Computed values

Formula  System  Functional  Remark  Infrared intensity (per cell, field normal to the surface) [km/mol]
clean Si(001)-(2×1) surface  band of the antisymmetric deformation of SnH3 bonded to Si (2 modes per cell) at the reacting site after the step SnH4(g) → SnH3* + H* (at the two atoms of one dimer (bare Si and bare Si)), 2.4 nm² per periodic cell  rev-vdW-DF2  not checked against measurements; the product may have lower forms  8.1
β-phase Si$_3$N$_4$ (0001) surface with areal densities of 6.0 NH$_2$/nm² and 6.0 NH/nm²  band of the symmetric N-H stretch of weakly hydrogen-bonded NH2 bonded to Hf and Si (one mode per cell) at the reacting site before the step N-HfCl3* + NH3 → N-HfCl2(NH2)* + HCl (earlier: HfCl4 binds at N-H and loses Cl as HCl), 1.5 nm² per periodic cell  r²SCAN+rVV10  not checked against measurements  0.0
α-cristobalite SiO$_2$(101) slab bearing 4.9 single silanols (≡Si-OH) per square nanometer of surface  band of the rock of CH3 bonded to N (mixed with the symmetric N-C stretch of CH3 bonded to N; the 5th highest in wavenumber of 5 such; one mode per cell) at the reacting site after the step O-H* + SiMe2(NMe2)2 → O-SiMe(NMe2)2* + CH4, 1.6 nm² per periodic cell  r²SCAN+rVV10  not checked against measurements; the product may have lower forms  52